Calculated properties

CaHf₄Rh₅ (P4/mmm) by r2SCAN => shear modulus 46.4 GPa, Young's modulus 124 GPa, Poisson ratio 0.34, density 11.7 g/cm³, hydrostatic bulk modulus 127 GPa, universal anisotropy index 0.27
NdNiP (P6₃/mmc) by r2SCAN => interband ε2 (0.5 eV) 20, interband ε2 (0.75 eV) 22, interband ε2 (1 eV) 20, interband ε2 (1.25 eV) 21, interband ε2 (1.5 eV) 15, interband ε2 (2 eV) 10